First-principles data

Formula, Space group, System, Theory, Remark, Result
"amorphous multicomponent oxide with In, Ga and Zn cations in a mole ratio of 2:3:1", -, "O atom (bonded to 1 In, 1 Ga and 1 Zn; 2.99 Å from the defect) at an O vacancy holding one H (charge +1; as H on metal; the missing O was bonded to 2 In, 1 Ga and 1 Zn; nearest metals Ga at 2.1 Å, In at 2.2 Å, Zn at 2.3 Å, In at 2.9 Å and Ga at 3.5 Å)", HSE06 on r2SCAN geometries, such values missed their lab check; a learned potential made the glass, ¹⁷O quadrupole coupling constant (C_Q) 4.44 MHz
SiC, P63mc, "P on C's site at the Si core of the basal 90° Shockley partial, 4H polytype, Burgers vector 1/3⟨1-100⟩, line along ⟨11-20⟩, glide plane (0001), core structure: glide set, with the double-period reconstruction, one defect per 12.3 Å of line", dielectric-dependent r2SCAN hybrid on r2SCAN geometries, the same calculation in r2SCAN missed its lab check in Si, "defect–dislocation interaction energy at defect charge q = +1, with attraction counted as positive 1.69 eV"
product complex of the gas-phase ligand exchange MoO2(acac)2 + Al(CH3)3 → MoO2(acac)(CH3) + Al(acac)(CH3)2, -, singlet; acac: acetylacetonate, ωB97X-D3(BJ), -, S − S(separated reactants) at 298 K and 1 bar -176.5 J/(mol K); net charge of the first reactant fragment from Hirshfeld population analysis 0.12 e
the aqueous cleavage of the Si-O bond of Si(OH)3-OB(OH)3⁻ (a cluster model of borosilicate glass) by two HF, -, "3 further explicit waters, etchant at 1 mol/L, its parts already together, associative path", r2SCAN-D4/SMD//B3LYP-D4, this method missed its lab check, Gibbs free energy of activation ΔG‡ at 25 °C for the greatest climb from the reactants or any previously reached minimum 67.1 kJ/mol; lg(k/s⁻¹) per bond from Eyring theory at 25 °C and c(preassociated etchant) = 1 mol/L 1.0
GaAl7N8, Cm, "Re-for-Ga substitution (Re_Ga), ordered phase of the alloy", hybrid DFT (HSE06), -, full width at half maximum of the emission band at 300 K for electron capture at charge +2 0.62 eV
amorphous indium-zinc oxide (1:1 In:Zn), -, "In atom (bonded to 6 O; 3.49 Å from the defect) at an O vacancy with one H 2.0 Å away (charge -1; as H on metal; the missing O was bonded to 3 In and 1 Zn; the metals nearest to the vacant site are Zn at 1.5 Å, In at 2.0 Å, In at 2.3 Å, In at 2.8 Å and In at 3.0 Å)", HSE06 on r2SCAN geometries, "such values missed their lab check, which had only other elements; a learned potential made the glass; it may ionize in a larger cell; metals trap two of the electrons, and in HSE06 such forms are almost never as stable as charge +1", quadrupole coupling constant C_Q of ¹¹⁵In 145 MHz
densified amorphous SiO2, -, "reaction Si-O + NH3 → Si-NH2 + H-O of one molecule with one Si-O bond, at the bond with the lowest transition state found", r2SCAN on r2SCAN+rVV10 geometries, "barely checked against measurements; the glass is a bond-switching model; probably about 0.2 eV too low, to judge by coupled cluster on molecules", activation energy relative to the molecule's lowest-energy state next to the bond 0.87 eV
O vacancy with added F near the SiO2/Si(001) interface (model 3), -, "depth in a-SiO2 = 5.6 Å, relative to interface 1", HISS, one site in one model; not checked against measurements, "passivation reaction energy referenced to molecular F2 (EF at Si mid-gap, negative = exothermic) -4.58 eV; ΔE_rxn for passivation (HF in, 1/2 H2 out, EF at Si midgap, neg. = exothermic) -1.54 eV"
Co(CO)3(NO)* → Co(CO)3* + NO* on Al/Co-terminated CoAl(110) with 17.6 Co/nm² preadsorbed, -, slab area 0.91 × 10⁻¹⁴ cm² per cell, harmonic transition-state theory on r2SCAN+rVV10//rev-vdW-DF2, "the same calculation in rev-vdW-DF2 missed its lab check on clean surfaces' barriers; the energy of spin polarization is rev-vdW-DF2's; it may split as it lands; no saddle was found on the path; the slab's lower magnetic state isn't used; may be too fast, as any rise to the separated fragments isn't counted", log₁₀ of the forward rate constant kf (s⁻¹) at 200 °C 6.8; log₁₀ of the forward rate constant kf (s⁻¹) at 300 °C 8.2; log₁₀ of the forward rate constant kf (s⁻¹) at 400 °C 9.1
amorphous Ga-Zn oxide (Ga:Zn = 5:1), -, "Ga atom (neighbours O at 1.87, 1.88 and 1.90 Å; nearest metal Ga at 2.86 Å; 1.7 Å from the defect) with the most spin in its sphere at an O vacancy with one H 2.9 Å away (charge 0; as H on metal; the missing O was bonded to 3 Ga; the metals nearest to the vacant site are Ga at 1.7 Å, Ga at 1.8 Å, Ga at 2.2 Å, Ga at 3.4 Å and Ga at 3.4 Å)", DFT (r2SCAN), a learned potential made the glass; this form is never the stable one in HSE06, s-projected atomic spin population (PAW sphere) 0.121 electrons; p-electron spin moment of the atom within its PAW sphere 0.108 electrons; local d spin magnetization in the PAW sphere 0.011 electrons
CF2 adsorbed on bare IrO2(110), -, "coverage 0.83 per nm², intact", r2SCAN+rVV10, "this method missed its lab check; the thin slab distorts; at best metastable, as a reacted form is lower in r2SCAN+rVV10", "adsorption energy, defined as E(adsorbate/surface) − E(surface) − E(free adsorbate) -3.77 eV"
clean RuAl(110) slab, -, "O atom (bonded to C, and to Ru of the surface; one of 2 alike) of intact adsorbed dicobalt hexacarbonyl tert-butylacetylene, θ = 1.00 nm⁻²", r2SCAN+rVV10, "partly dissociated, with a bond stretched by over 18%; at best metastable, as a reacted form is lower", bonded O–C distance 1.23 Å; interatomic distance of the O-Ru bond (adsorbate to substrate) 2.26 Å; height h above the top non-H atom of the adsorbate-free slab 2.3 Å